Q: What does PBE0 give for substitutional Sr on the Ba site in Ba2ThAg2Se5 (space group C2/m, monoclinic) (1 in 6)?
A: The calculated largest spacing between adjacent energy levels near the Fermi level is 2.500 eV and the calculated electronic gap between occupied and empty levels is 2.500 eV.

Task: estimate the r²SCAN result for Zn substituting for Fe in L10 FePt (space group P4/mmm) (12.5% Zn).
Answer: unit-cell edge length a 2.756 angstrom, lattice parameter c 3.676 angstrom, mean dopant–neighbour distance over the 12 closest atoms 2.719 angstrom and relative variation of the volume per atom 0.330 %

Q: What does r²SCAN+rVV10 give for Nb2W2Mo (space group Fmm2, orthorhombic)?
A: The calculated E_gap is 0.00 eV.

Q: What does HSE06 give for the (001) facet of HgP2 (space group P43212, tetragonal) (4.9 Å film)?
A: The calculated E_gap is 1.83 eV.

Q: What does BLYP give for the (110) facet of half-Heusler TiNiSb (12.5 Å film)?
A: The DOS near E_F (about ±0.2 eV) is 0.787 states/eV per atom.

Task: estimate the GGA-PBEsol result for the (110) surface of CaYPt2 (space group P4/mmm) (12.2 Å film).
Answer: specific surface energy 1.07 J m⁻²

Q: What does PBEsol+D3 give for the (100) facet of In4GaP4As (space group I-4m2, tetragonal) (4.1 Å film)?
A: The E_vac − E_CBM is 3.82 eV.

Q: What does MACE-MPA-0+D3(BJ) (machine-learned potential) give for In3Ga2AsSb4 (space group Cm, monoclinic)?
A: The formation energy is -0.09 eV per atom.

Task: estimate the HSE06 result for the (101) surface of MgZr3Co2 (space group P4/mmm) (11.8 Å film).
Answer: calculated E_gap 0.00 eV

Task: estimate the LDA result for a neutral missing Ge atom (site 3 of 3) in Ge3Si2 (space group C2/c, monoclinic) (50-atom cell, Ge-rich) (remark: doubtful: it includes the strain energy of another functional's geometry).
Answer: E_form 3.55 eV

Measurements on UOSe (P4/nmm) find an ordered moment of 2.2 μB (tetragonal, for U, neutron diffraction).
Q: What does GGA-PBEsol give for UOSe (space group P4/nmm, tetragonal)?
A: The maximum site-projected spin moment is 1.622 μ_B.

Q: What does GGA-PBEsol give for the (001) facet of Ge2Si3 (space group C2/c, monoclinic) (9.3 Å film, hydrogen-capped)?
A: The valence band maximum below the vacuum level is 4.81 eV.

Task: estimate the rev-vdW-DF2 result for NbCr2SeS5 (space group Cm, monoclinic).
Answer: formation energy -0.83 eV per atom

Q: What does GGA-PBEsol give for MgCd4O5 (space group I4/mmm, tetragonal)?
A: The DOS near E_F (about ±0.2 eV) is 0.166 states/eV per atom, the VRH shear modulus G is 54.36 GPa, the Hill-averaged Young's modulus is 145.1 GPa, the elastic constant C11 is 222.1 GPa, the elastic constant C12 is 108.1 GPa and the elastic constant C13 is 108.7 GPa.

Q: What does GGA-PBEsol give for a neutral native P interstitial in Y8Ge3PS4 (space group R-3m, rhombohedral) (32-atom cell)?
A: The DOS near E_F (about ±0.4 eV) is 0.266 states/eV per atom.

Task: estimate the HSE12s result for a sheet of Sb6S4Se2Te3 (space group Cm, monoclinic) (1 layer).
Answer: calculated E_gap 1.00 eV